| Formula | Symmetry | Case | Method | Remark | Result |
|---|---|---|---|---|---|
| In4BiTe2 | I41/amd | antimony on the bismuth site (Sb_Bi), substitution level 1/4 | DFT (r2SCAN) | - | lattice constant a 9.744 Å; lattice constant c 9.657 Å; mean distance from the doped site to its 8 nearest neighbours 3.235 Å; change in volume per atom -0.671 % |
| Ca6Si2NF | Fm-3m | - | PET-MAD-S 1.6 (machine-learned potential) | - | bulk modulus 51 GPa |
| Ca3MnNiO6 | R-3c | neutral oxygen interstitial (O_i), calculated in a cell of 44 atoms | PBEsol+U | not the ground state | net spin moment of the cell 20 μB; largest spin moment on one atom 2.828 μB |
| CsYHgSe3 | Cmcm | (110) surface, 8.1 Å film | DFT (r2SCAN) | - | surface energy 0.33 J/m2 |